Computed values

Formula	Space group	System	Functional	Remark	Result
Ni$_{6}$Fe$_{5}$Mn	P4/mmm	-3% biaxial strain in the (001) plane, other dimensions held	MEAM (force field)	-	E(ε) − E(0) 29.07 meV atom⁻¹; direction-averaged in-plane stress σ$_{ip}$ (positive for tension) -14.59 GPa
TiSSe	-	two-dimensional (2D) nanosheet, on the lattice of ZrSSe	HSE	-	computed direct gap E$_{g}$,dir 1.022 eV
Ge$_{2}$Sn$_{2}$SeTe$_{3}$	P4/mmm	-	GGA-PBE	-	V/N 28.9 Å³ per atom
CaLa2TiO6	P21/c	+1.5% uniaxial strain along [010], other dimensions held	LDA	doubtful	m$_{h}$* (harmonic average over directions) 3.025 m₀
Al$_{2}$Ga$_{4}$P$_{3}$As$_{3}$	Pm	-	PET-OMat-S (machine-learned potential)	-	minimum optical phonon frequency ω$_{min}$ at the Γ point (imaginary modes negative) 61.65 1/cm
Hg$_{3}$Cd$_{3}$MgTe$_{7}$	R3m	+2% biaxial strain in the (0001) plane, other dimensions held	RPBE	-	computed direct gap E$_{g}$,dir 0.279 eV
HfZr2N3	Immm	+1% biaxial strain in the (100) plane	GGA-PBEsol	-	V/N 11.8 Å³ per atom
WSSe	P-6m2	-	PET-OMat-S+D3(BJ) (machine-learned potential)	-	V/N 18.8 Å³ per atom
hexagonal Y$_{2}$O$_{3}$	P-3m1	+0.5% biaxial strain in the (0001) plane	GGA-PBEsol	-	m$_{e}$* 0.78 m₀
NiCo$_{3}$Fe$_{4}$	Im-3m	-	PET-OMat-S (machine-learned potential)	-	minimum optical phonon frequency ω$_{min}$ at the Γ point (imaginary modes negative) 10.77 1/cm
CaCdZnS3	P3m1	+1% biaxial strain in the (0001) plane	vdW-DF-C09	-	E(ε) − E(0) 1.264 meV atom⁻¹; direction-averaged in-plane stress σ$_{ip}$ (positive for tension) 0.840 GPa
CuBrCl	-	two-dimensional (2D) nanosheet	PBE+U	-	ionization potential (IP) 6.70 eV
CeOTe	F-43m	-	r2SCAN+D3(BJ)	-	V/N 24.9 Å³ per atom
ordered Ga$_{0.875}$Al$_{0.125}$P	P-4m2	-	GGA-PBEsol	-	V/N 20.2 Å³ per atom
ordered Mg$_{0.2}$Zn$_{0.8}$O	P3m1	+2% uniaxial strain along [1-100]	GGA-PBEsol	-	avg. transverse strain ε$_{T}$ -0.703 %
Ta4Mo2RuCo	R-3m	-	GGA-PBE	doubtful: it includes the strain energy of another functional's geometry	formation enthalpy -0.23 eV atom⁻¹